Calculated properties

Y8Ge3SbTe4 (space group R-3m) by DFT-r2SCAN → density of states within about 0.4 eV of the Fermi energy 0.203 states/eV per atom
trigonal Sb2Se6Sn3 (space group P-31m) by DFT-r2SCAN → ΔE_f -0.3 eV/atom